First-principles data

With HSE06 hybrid DFT, we obtain for C on N's site next to Si on Al's site in wurtzite AlN (space group P63mc) (charge +1, spin 1/2, about Cs symmetry, nucleus: Al with 3 N at 1.86 to 1.87 Å and 1 C at 2.11 Å, 2.11 Å from the atom with the most spin) (remark: the isotropic part lacks core polarization) an isotropic ²⁷Al HFCC of 17.6 MHz and a b(²⁷Al) = (A∥ − A_iso)/2 of 15.7 MHz.